HISS gives fluorine incorporated in place of oxygen in an amorphous oxide of In, Ga and Zn in the atomic ratio 2:1:2 (oxygen site, original nearest neighbors: Ga 1.90 Å, In 2.04 Å, In 2.11 Å) (remark: a learned potential made the glass; not checked against measurements; one site in one model) an O-vacancy filling reaction energy vs. ½F₂ (q_empty = 0, q_filled = +1, EF at CBM, favorable below zero) of -4.07 eV and an O-vacancy filling reaction energy vs. ½F₂ (q_empty = +2, q_filled = +1, EF at CBM, favorable below zero) of -4.27 eV. r2SCAN gives an In atom (with a share of the trapped electrons; neighbours O at 2.16, 2.16, 2.21 and 2.29 Å; nearest metal Zn at 2.79 Å; 1.71 Å from the defect) at an O vacancy (charge 0; the missing O was bonded to 1 In and 3 Zn; nearest metals Zn at 1.6 Å, In at 1.7 Å, Zn at 1.8 Å, Zn at 2.8 Å and Zn at 3.3 Å) in non-crystalline InGaZnO₄ (remark: not checked against measurements; a learned potential made the glass; includes a lasting rearrangement of the glass; with the core hole its sign may differ) an initial-state indium 1s core-electron binding energy minus its mean value in the film without defects of 0.10 eV and an In 1s BE shift (initial state only, same atom, defective minus pristine) of 0.17 eV. r²SCAN+rVV10 gives NH on an otherwise clean Ir(111) surface (adsorbed as the whole molecule, 0.98 per square nanometre) (remark: this method missed its lab check) an adsorption energy E_ads (negative = exothermic) of -4.59 eV. harmonic transition-state theory on rev-vdW-DF2 gives CH₂NC(CH₃)NCH₂_ad → CH₂NC(CH₃)NCH_ad + H_ad on δ-Ni₂Si (100) (Ni-terminated, axes b < a < c) (remark: this method missed its lab check on barriers) a log10 of the rate constant of the forward reaction in s⁻¹ at 200 °C of 5.2, a log10 of the rate constant of the forward reaction in s⁻¹ at 300 °C of 6.6, a log10 of the rate constant of the forward reaction in s⁻¹ at 400 °C of 7.6 and a log10 of the site-normalized backward rate constant in s⁻¹ at unit coverages, 300 °C of 9.2. r²SCAN-D4//PBE0-D3(BJ) predicts that the gas-phase reaction TaF4(OEt) → TaHF4 + MeCHO (remark: not checked against measurements; the saddle lies below the separated products) has a one-step activation enthalpy at 298 K of 185.5 kJ mol⁻¹. r²SCAN + a Boltzmann size-effect model gives D022 niobium trialuminide (Al3Ti-type (D0_22), no grain boundaries, completely diffuse surface scattering, orientation average) (remark: not checked against measurements; its bulk resistivity comes from a calculation that missed its lab check) a ρ(295 K) of a square wire, w = h = 5 nm of 193 μΩ·cm, a ρ(295 K) of a square wire, w = h = 10 nm of 112 μΩ·cm, a ρ(295 K) of a square wire, w = h = 20 nm of 69.0 μΩ·cm and a ρ(295 K) of a square wire, w = h = 50 nm of 41.7 μΩ·cm. ωB97X-D3(BJ) predicts that gaseous Ru(PF3)2⁺ (doublet, cation of: bis(trifluorophosphine)ruthenium) has a zero point energy (ZPE) of 0.620 eV. TASK gives orthorhombic scandium monogermanide (space group No. 63) (remark: not checked against measurements) a specific Sharvin conductance, (001) plane of 0.773 ×10¹⁵ S/m², a specific Sharvin conductance, (100) plane of 0.236 ×10¹⁵ S/m², a specific Sharvin conductance, (010) plane of 0.310 ×10¹⁵ S/m², a specific Sharvin conductance, (110) plane of 0.257 ×10¹⁵ S/m², a specific Sharvin conductance, (101) plane of 0.574 ×10¹⁵ S/m² and a specific Sharvin conductance, (011) plane of 0.726 ×10¹⁵ S/m². RPBE gives interstitial H at the (011) TB in C54-type TiSi₂ (area per solute 1.13 nm², axis convention a < b < c) (remark: not checked against measurements) a Rice-Wang ΔW_sep per solute, most favorable free-surface site on either side of the fracture (< 0 embrittling) of -0.62 eV. PBEsol on r²SCAN+rVV10 geometries gives Sc replacing Al at the 180° (101̄0) DW in wurtzite-phase AlN (zigzag IDB*, -2% biaxial strain perpendicular to c, q = 0, 92 Å² of wall per defect, moving wall constrained to stay flat) (remark: not checked against measurements) an energy barrier for the domain wall to step through the defect in the easier direction of 3.588 eV, an energy barrier for the DW to step through the point defect, hard direction of motion of 3.645 eV, an overall DW propagation barrier across the defect site (easier direction) of 3.632 eV, an Ea for domain-wall motion past the defect (overall, hard direction) of 3.649 eV and a clean-wall barrier for an equal wall area of 3.561 eV. HISS gives near-interfacial V_O in an amorphous HfO₂/InGaZn₄O₇ bilayer, both layers amorphous (0.2 Å into the amorphous HfO2 from interface 1, total charge 0, reaction: the O vacancy + H2 → 2 H on its cations) (remark: one path at one site in one model; more than one step, with one saddle converged; not checked against measurements) a barrier for the forward reaction of 0.48 eV and a back-reaction barrier, Eb,rev of 2.23 eV. CCSD(T)//ωB97X-D3(BJ) predicts that the gas-phase dissociative electron attachment e⁻ + SnH2(OH) → SnH2 + OH⁻ (remark: not checked against measurements) has a thermochemical threshold Eth(0 K) of 0.95 eV. r2SCAN gives Al at the Σ7 (321)[1̄11] symmetric tilt grain boundary in bcc Mo (substituted for Mo where the boundary is most open, one solute atom per 0.93 nm² of grain boundary) (remark: this method missed its lab check) an E_seg vs. substitutional solute in bulk Mo (E_seg < 0: segregation favored) of 0.02 eV. transition-state theory on ωB97M(2)//PBE0-D3(BJ) predicts that the gas-phase reaction PdCp(allyl) + NH3 → Pd(allyl)(NH2) + CpH (remark: not checked against measurements; the saddle lies below the separated products; the barrier from the reactants' complex may be much higher) has a log10 of the pseudo-first-order rate constant in s⁻¹ at 100 Pa of co-reactant and 200 °C of -8.5, a log10 of the pseudo-first-order rate constant in s⁻¹ at 100 Pa of co-reactant and 300 °C of -6.6 and a log10 of the pseudo-first-order rate constant in s⁻¹ at 100 Pa of co-reactant and 400 °C of -5.2. ωB97M-V//r²SCAN+rVV10 predicts that acetylacetone (enol) adsorbed on bare α-Al2O3(0001) (coverage 0.73 per nm², reacted: split into C5H7O2 (on Al) and H (on O), 1 O-H bond opened) (remark: other products may be lower) has a ΔE_ads, reactive, from the gas phase (exothermic < 0) of -3.16 eV. r²SCAN + Landauer transport gives the fcc Ir(111)–C40 TaSi₂(0001) contact (bottom-to-top order, commensurate at 3:1 surface unit cells, ≤0.7% strain, close-packed directions aligned) (remark: this method missed its lab check on sharp joins of pure metals; an idealized interface) a RA of 2.36 fΩ m², a R̄ (incident from bottom Ir) of 86.9 %, a R̄ (incident from the upper TaSi₂) of 29.2 % and a Landauer conductance per unit area of 0.2461 ×10¹⁵ S/m². rev-vdW-DF2 gives the reaction Ru(chd)(CO)3* → Ru(CO)3* + chd* on Ru(0001) precovered with 10.1 H per nm² (1.59 nm² cell, chd: 1,3-cyclohexadiene) (remark: this method missed its lab check on clean surfaces' barriers; the barrier may be too high, as the path starts above the reactants' lowest state; the search may have missed a lower arrangement of the layer; only an estimate, as no saddle converged) an energy barrier for the surface reaction from the adsorbed initial state of 1.50 eV and a transition-state energy referenced to the vapor-phase reactant of -1.63 eV. r²SCAN+rVV10 predicts that the clean Cu(100) surface after uptake of 3.9 I atoms/nm² (in-plane supercell area: 1.01 nm2) has a ⟨q_Bader⟩, added I, CN_Cu = 4 of -0.33 e and a d_I-Cu (avg.), added I bound to 4 Cu of 2.707 angstrom. r2SCAN predicts that B_Al–O_N in wurtzite aluminium nitride (space group No. 186) (most stable geometry for each charge state) (remark: not checked against measurements) has a relaxation volume for q = +1, EF at the VBM of -7.0 Å3, an Ω_rel for q = +1 with EF at the conduction-band minimum of -0.3 Å3, a dE_f/dε_∥ ((001) biaxial strain, tension positive, charge state +1, EF = E_VBM) of 190 meV/%, a dE_f/dε for uniaxial stress ∥ [100] (ε > 0 in tension, q = +1, EF = E_VBM, min. over orientations) of 31 meV/% and an upper limit over orientations of the formation energy vs. tensile strain slope, uniaxial stress along [100], charge +1, Fermi energy at the valence band edge of 142 meV/%. r²SCAN+rVV10 gives pseudomorphic tantalum on aluminum (100) (2-ML overlayer) a Φ of 5.07 eV, a shortest adlayer–Al(substrate) interatomic distance, first adlayer of 2.86 angstrom, a magnitude of the Hirshfeld spin population N↑ − N↓ per atom in the top layer of 0.00 μ_B and a d-band center of the topmost atomic layer (EF = 0) of 1.06 eV. ωB97X-D3(BJ) gives gaseous ZrH (name: zirconium monohydride) (remark: a ground state's spin is unsure) a charge on the Zr atom from Hirshfeld population analysis (HPA) of 0.22 e, a charge on the H atom from Hirshfeld population analysis (HPA) of -0.22 e, a Hirshfeld spin population on the Zr atom of 2.96 and a Hirshfeld spin population on the H atom of 0.04. DD-PBE0 predicts that a-In-Ga-Zn-O (In:Ga:Zn = 1:3:2) containing an O_i defect (at a site where it rests at charge 0 as a peroxide ion, with O bonded to Ga at 1.96 Å, Zn at 2.13 Å, and O bonded to Ga at 1.94 Å, Ga at 2.19 Å, Fermi level at the conduction band minimum, against ½O2) (remark: a learned potential made the glass; not checked against measurements, and a related check on crystals missed; one site in one model) has a formation energy in charge state 0 of 0.59 eV and a formation energy in charge state -2 of -2.48 eV. r²SCAN+rVV10 gives the reaction HfCl4 → HfCl3* + Cl* at a full inhibitor layer of hexafluoroacetylacetone (enol) (bound by Hhfac → C5HO2F6* + ½ H2; 2.0 per nm²) on W(110) (clean surface) (1.48 nm² periodic slab model) (remark: not checked against measurements; an unconfirmed saddle) an apparent activation energy relative to the separated reactants of -1.56 eV and a TS energy on the inhibited surface relative to that on the uninhibited surface, each at its best site of 1.46 eV. transition-state theory on rev-vdW-DF2//r²SCAN+rVV10 predicts that the reaction Ru(tmm)(CO)3 → Ru(tmm)(CO)2* + CO* (Ru(tmm)(CO)3 = tricarbonyl(trimethylenemethane)ruthenium) at a full inhibitor layer of acetic acid (bound by AcOH → C2H3O2* + ½ H2; 6.8 per nm²) on bare Co(0001) (1.47 nm² cell, gas at 10 Pa) (remark: not checked against measurements; a structure isn't fully relaxed; a surface atom is drawn up, over an unknown barrier; from a constrained structure, not a true saddle; the inhibitors move aside, over an unknown barrier; with estimated vibrations) has a log10 of the rate constant from the adsorbed state in s⁻¹ at 250 °C of -19.8. a collision-limit estimate on CCSD(T)//PBE0-D3(BJ) with Lindemann falloff gives the gas-phase reaction MoO2Br → MoO2 + Br (remark: not checked against measurements; a large T1 diagnostic) a log10 of the upper limit to the rate constant in s⁻¹ at 300 °C in 100 Pa of N₂ of -21.8. ωB97M-V//ωB97X-D3(BJ) predicts that the gas-phase dissociation SiCpMe → SiCp + CH3 (remark: not checked against measurements) has a BDE at 0 K of 3.02 eV. rev-vdW-DF2 on r²SCAN+rVV10 geometries gives the reaction Ti-O + H2 → Ti-H + H-O of one molecule with one Ti-O bond in amorphous TiO2 (at one 1.83 Å bond picked for a low transition state, with the attacked Ti bonded to 6 O, and the leaving O to 2 Ti at an angle of 146° to the bond) (remark: not checked against measurements; a learned potential made the glass; the search is unsure in glasses with a metal) a ΔE(free molecule + empty glass → pre-reaction complex) of 0.38 eV. TASK gives interstitial hydrogen near the interface between Si₄O₅N₂ and Si(001) (depth 8.2 Å in Si (interface 2), bonded to 2 Si in charge state +1 and to 1 Si in charge state -1) (remark: one site in one model; shallow levels aren't counted) an equilibrium charge state at EF = E_VBM of Si of 1 e and a stable charge q with the Fermi energy at the bottom of the Si conduction band of -1 e. HSE06 gives N_C–V_C in cubic diamond (carbon) (charge -2, spin 1/2, about Cs symmetry, nucleus: C with 4 C at 1.53 to 1.55 Å, 2.45 Å from the atom with the most spin, mean of 2 alike, the higher in isotropic coupling's size of 2 such) a carbon-13 contact hyperfine coupling of 21.2 MHz, a dipolar ¹³C hyperfine coupling constant T (A∥ = a_iso + 2T) of 2.53 MHz, a N↑ − N↓ in the atom's Voronoi cell of 0.020 electrons, a s-projected spin magnetization within the atom's PAW sphere of 0.003 electrons and a site-projected net spin of p character (PAW sphere) of 0.013 electrons. PBEsol predicts that 4-atom gold nucleus on α-cristobalite SiO₂(101) bearing 4.9 single (non-geminal) silanols per nm² (unreacted adsorbed state) (remark: the same calculation in r2SCAN+rVV10 missed its lab check; may include a change of the surface itself) has an energy of the heaped or upright form less the flat-lying form of -0.15 eV. transition-state theory on rev-vdW-DF2//r²SCAN+rVV10 gives the reaction O-H* + Hf(MeCp)2Me2 → O-Hf(MeCp)Me2* + MeCpH (Hf(MeCp)2Me2 = dimethylbis(methylcyclopentadienyl)hafnium) at a full inhibitor layer of (dimethylamino)trimethylsilane (bound by SiMe3(NMe2) + H* → SiC3H9* + C2H7N; 2.5 per nm²) on amorphous HfO2 with 6.7 OH per nm² (1.19 nm² cell, gas at 10 Pa) (remark: not checked against measurements; from a constrained structure, not a true saddle; one patch of a glass that a learned potential made; the final products' energy is unknown; with estimated vibrations) a log10 of the net rate per site in s⁻¹ at 150 °C, for this reaction in the absence of competing ones of -41.9, a log10 of the net rate per site in s⁻¹ at 250 °C, for this reaction in the absence of competing ones of -34.4 and a log10 of the net rate per site in s⁻¹ at 350 °C, for this reaction in the absence of competing ones of -29.3. transition-state theory on PBEsol predicts that an isolated Co adatom at the B-type step (triangular microfacet) on Rh(111) (remark: the same calculation in r2SCAN+rVV10 missed its lab check on barriers; the prefactor is assumed, and may be tenfold off) has a rate constant k(25 °C) per path for descent of the step by the exchange mechanism of 990000 s⁻¹, a rate constant k(100 °C) per path for descent of the step by the exchange mechanism of 2e+07 s⁻¹, a rate constant k(250 °C) per path for descent of the step by the exchange mechanism of 6.1e+08 s⁻¹ and a rate constant k(400 °C) per path for descent of the step by the exchange mechanism of 4.1e+09 s⁻¹.